DFT results

La6GeSe5 [C2/m], (010) surface, 19.3 Å film; DFT (PBEsol); surface energy 0.90 J/m²
ScFeSi [I4/mmm], (100) surface, 3.8 Å film; PBEsol+SOC; surface energy 2.24 J/m²
(101)-oriented tetragonal AgSn$_4$ surface [P4/nbm, no. 125], 8.8 Å film; r2SCAN+SOC (remark: doubtful: it includes the strain energy of another functional's geometry); surface energy 0.38 J/m²
Ti3Cu2Al4 [C2/m], (110) surface, 11.2 Å film; DFT (r2SCAN); surface energy 2.06 J/m²
(100)-oriented monoclinic Hf$_3$CoGa$_3$ surface [C2/m, no. 12], 9.3 Å film; DFT (PBEsol); surface energy 2.07 J/m²
(101)-oriented tetragonal La$_6$Sn$_3$O$_2$ surface [I4/mmm, no. 139], 4.8 Å film; WC (remark: doubtful: it includes the strain energy of another functional's geometry); surface energy 0.82 J/m²
(110)-oriented orthorhombic Ti$_3$ZnAl surface [Cmcm, no. 63], 7.6 Å film; PET-OMat-S (machine-learned potential); surface energy 1.83 J/m²
(100)-oriented orthorhombic Y$_3$InS surface [Cmcm, no. 63], 3.9 Å film; DFT (r2SCAN); surface energy 1.17 J/m²